First-principles data

Crystal  Symmetry  Case  Method  Remark  Result
amorphous SiO<sub>2</sub> (densified)  -  reaction Si-O + HCl → Si-Cl + H-O of one molecule with one Si-O bond, single reaction site picked for a low TS: breaking bond 1.65 Å, first shell of attacked Si 4 O, first shell of leaving O 2 Si, angle at leaving atom 116°  transition-state theory on r²SCAN+rVV10  not checked against measurements; the glass is a bond-switching model; rough, as the saddle's unstable mode wasn't resolved; no tunnelling or back reaction  log10 of the pre-exponential factor in s⁻¹ at 25 °C, including the zero-point contribution 10.9; log10 rate coefficient (s⁻¹, molecule already at the bond, 400 °C) 2.7; log₁₀ k<sub>eff</sub> (effective rate per bond in s⁻¹, equilibrium with 1 bar gas, 400 °C) -1.2; log10 of the pre-exponential factor in s⁻¹ at 400 °C, including the zero-point contribution 11.5; log10 rate coefficient (s⁻¹, molecule already at the bond, 900 °C) 6.6; log₁₀ k<sub>eff</sub> (effective rate per bond in s⁻¹, equilibrium with 1 bar gas, 900 °C) 1.7
Ti<sub>2</sub>N  P4<sub>2</sub>/mnm  vacancy-assisted Pd migration, replacing titanium, with a titanium-site vacancy as its partner  r2SCAN  -  m_Pd, lowest-energy state 0 μB; ground-state relaxation volume -1.9 Å3; d<sub>min</sub>(Pd-N) in the lowest-energy configuration 2.11 Å
monoclinic ZrO<sub>2</sub>  -  Ta dopant on a Zr site neighboring the O self-interstitial, charge 0, spin 1/2, about C1 symmetry, nucleus: O with 3 Zr at 2.06 to 2.12 Å, 4.4 Å from the atom with the most spin  HSE06  this charge is never the stable one  integrated p spin density inside the atomic PAW sphere 0.014 electrons
otherwise H-passivated Ge(001)-2×1 surface  -  reaction SnH2* → Sn* + H2(g) (elimination from an adsorbed fragment; the group's H leaves with one of its own H atoms) bridging neighbouring atoms of two dimers in one row (Ge and Ge), 2.56 nm² simulation cell  r²SCAN+rVV10  -  TS distance between the two H atoms that become bonded 1.38 Å; TS bond length of the shorter of the two Sn–H bonds that are cleaved 1.78 Å; TS bond length of the longer of the two Sn–H bonds that are cleaved 1.91 Å; minimum possible magnitude of the imaginary frequency at the saddle point 1251 cm⁻¹